DFT results

Au (Fm-3m), Ag dissolved | optB86b-vdW on r2SCAN geometries (remark: the same calculation in r2SCAN missed its lab check on differences between solutes) | equilibrium activation energy of diffusion by vacancies, from its most stable site: 1.21 eV
Ta (Im-3m), Y dissolved | r2SCAN (remark: this method missed its lab check on differences between solutes; may not be converged with the cell's size; this route is in doubt) | equilibrium activation energy of diffusion by vacancies, from its most stable site: 3.08 eV
Hf (P63/mmc), V dissolved | RPBE on r2SCAN geometries (remark: the same calculation in r2SCAN missed its lab check on differences between solutes) | equilibrium activation energy of diffusion by vacancies, from its most stable site: 2.91 eV